cubic AlAs (aluminum arsenide) [F-43m], recoiling Al atom, primary knock-on atom with 4 bonds to arsenic, 0 K simulation cell of 144 atoms, launched roughly 3° off [100] and 53° from head-on toward a bonded neighbor, launch line passing 1.8 Å from the arsenic atom 4.3 Å ahead / r2SCAN molecular dynamics / peak displacement of the struck atom (6.91 eV recoil) 2.56 Å / peak displacement of the struck atom (8.29 eV recoil) 3.05 Å / peak displacement of the struck atom (9.95 eV recoil) 3.39 Å / peak displacement of the struck atom (11.9 eV recoil) 3.66 Å / peak displacement of the struck atom (14.3 eV recoil) 3.89 Å / peak displacement of the struck atom (17.2 eV recoil) 4.10 Å
rutile GeO2 [P42/mnm], Cr on Ge's site, charge -1, spin 3/2, about D2h symmetry / r2SCAN on HSE06 geometries / net spin magnetization summed over all Cr sites 2.77 electrons / net spin magnetization summed over all Ge sites 0.04 electrons / net spin magnetization summed over all O sites 0.20 electrons
INT2 of the aqueous F⁻ cleavage of the Si–N bond in the Si(NH2)3–NH2 silicon nitride model cluster, 4 further explicit waters, etchant at 1 mol/L, associative path; at this point: adduct / ωB97M-V/SMD//B3LYP-D4 / WBI(Si–N_leaving) 0.71 / IAO charge on the central Si atom 1.76 e / leaving N atom charge (IAO) -1.02 e / Wiberg bond order (WBO) of the new silicon–fluorine bond 0.47
Co substituting for Ni at the Σ5 (210)[001] symmetric tilt grain boundary in CsCl-type NiAl, one solute atom per 0.73 nm² / GGA-PBEsol (remark: not checked against measurements) / minimum segregation energy over all sites, relative to a substitutional site in bulk NiAl (negative if bound) 0.03 eV
Ag [Fm-3m], C trapped at a vacancy, C next to 6 Ag, including the vacancy's formation, C taken from CH4 with release of H2 / r2SCAN+rVV10 on rescaled r2SCAN geometries (remark: not checked against measurements; a site further from the vacancy may bind it more) / solution energy E_sol excluding zero-point energy 6.21 eV / E_sol incl. r2SCAN ZPE 5.62 eV
a Ge dangling bond (backed by two Si and one Ge) near the interface of SiO2 on relaxed Si0.25Ge0.75(001), 0.9 Å into the Si0.25Ge0.75 from interface 1, total charge +1, reaction: Ge-H → bare Ge + H in a nearby bond / r²SCAN (remark: one path at one site in one model; an end point may not be fully relaxed; the products have a lower arrangement; the same calculation in HSE06 missed its lab check) / E_fin relative to the neutral passivated site and a separate hole at the Si0.25Ge0.75 VBM 2.30 eV
low-density amorphous InGaZnO4 (5.24 g/cm³), O atom (of a hydroxyl; neighbours Zn at 2.03 Å (which has 4 O), Zn at 2.08 Å (4 O), Zn at 2.10 Å (4 O); H at 0.966 Å; 0.97 Å from the defect) at interstitial H (charge +1; as a hydroxyl; nearest metals Zn at 2.7 Å, Zn at 2.7 Å, Zn at 2.7 Å, Zn at 3.5 Å and In at 3.8 Å), broadening of 1 eV, energy axis shifted so the ZnO peak matches experiment / r2SCAN with a full core hole (remark: such values missed their lab check; a learned potential made the glass) / O K-edge absorption onset at a cross section of 0.25 Mb 533.71 eV / O K-edge XAS intensity-weighted average energy (IWAE, 528–548 eV) 539.35 eV / O K-edge XANES peak energy (peak 1 of 3) 536.4 eV / absorption peak position E_peak at the O K edge (peak 2 of 3) 542.1 eV / O K-edge absorption peak energy (3rd of 3 peaks) 544.7 eV
β-Si3N4(0001) with 6.0 NH2 and 6.0 NH per nm², band of the antisymmetric Si-Cl stretch of Cl bonded to Si (one mode per cell) at the reacting site after the step N-H* + SiHCl3 → N-SiHCl2* + HCl, 1.5 nm² cell / GGA-PBEsol (remark: not checked against measurements; the product may have lower forms; less sure, as it couples to atoms that were held; rough, from few k-points) / sum of the two in-plane components of the infrared intensity per cell 11 km/mol
rhombohedral bismuth telluride, Pt in an interstitial position (Pt_i) / DD-RSH-CAM (remark: this charge state isn't settled) / closest platinum–tellurium distance, charge state +3 2.76 Å / closest platinum–tellurium distance, charge state +2 2.73 Å / closest platinum–tellurium distance, charge state 0 2.56 Å
amorphous InGaO_x (In/Ga = 1/5), H atom (neighbours Ga at 1.62 Å (which has 3 O), In at 2.07 Å (5 O); nearest O at 2.76 and 2.78 Å) at an O vacancy holding one H (charge +1; as H on metal; the missing O was bonded to 1 In and 2 Ga; nearest metals Ga at 1.6 Å, In at 2.3 Å, Ga at 2.7 Å, Ga at 2.9 Å and Ga at 3.2 Å) / HSE06 on r2SCAN geometries (remark: such values missed their lab check, which had only other elements; a learned potential made the glass; includes a lasting rearrangement of the glass) / ²H C_Q 0.066 MHz / EFG asymmetry parameter η 0.36
cubic C (carbon) [Fd-3m], interstitial Li at the 90° Shockley partial, Burgers vector 1/6⟨112⟩, line along ⟨110⟩, glide plane (111), core structure: glide set, with the double-period reconstruction, one defect per 10.1 Å of line / HSE06 on r2SCAN geometries (remark: the same calculation in r2SCAN missed its lab check in Si) / binding energy to the dislocation (positive = attractive) at a Fermi level 0.01 eV above the VBM 2.40 eV / binding energy to the dislocation (positive = attractive) at a Fermi level 4.81 eV above the VBM 4.84 eV
Si(110), with one H on each top Si atom, ordered monolayer of the alkyne C20H38 (Si-H* + R-C≡CH → Si-CH=CHR*, R = octadecyl), 4.79 molecules per nm², 2 per cell / rev-vdW-DF2 (remark: this kind of calculation missed its lab check) / height of the monolayer's topmost atom above that of the uncoated surface, excluding hydrogen atoms 21.4 Å